Calculated properties

Q: What does HSE06 on r2SCAN geometries give for an O atom (bonded to 3 Ga; 1.71 Å from the defect) at interstitial H (charge +1; as a hydroxyl; nearest metals Ga at 2.3 Å, Ga at 2.6 Å, In at 2.7 Å, Ga at 2.9 Å and Ga at 3.1 Å) in amorphous InGaZnO4 of low density (4.75 g/cm³) (remark: such values missed their lab check; a learned potential made the glass; includes a lasting rearrangement of the glass)?
A: The C_Q(¹⁷O) is 4.66 MHz.